Computed values

* NbSSe (P6$_3$mc), atomically thin sheet, 1L: DFT-PBE (remark: doubtful: it includes the strain energy of another functional's geometry) ΔE$_f$ -0.94 eV per atom
* ZrSnSe$_3$S, atomically thin sheet: DFT-PBE (remark: doubtful: it includes the strain energy of another functional's geometry) ΔE$_{mix}$ vs. isostructural 2D ZrSnSe$_4$ and 2D ZrSnS$_4$ 7.243 meV atom⁻¹